Task: estimate the HSE06 hybrid DFT result for Ba2Se2S (#109).
Answer: computed band gap 1.6 eV

Q: What does r²SCAN+rVV10 give for MgSiS4 (C2/m)?
A: The computed band gap is 2.5 eV.

Task: estimate the HSE06 hybrid DFT result for BaInGeH (#156).
Answer: computed band gap 0.8 eV

Task: estimate the HSE06 hybrid DFT result for In2S3 (R3m).
Answer: computed band gap 2.0 eV
In experiments on In2S3 (β, I41/amd), the band gap is 2.0 eV.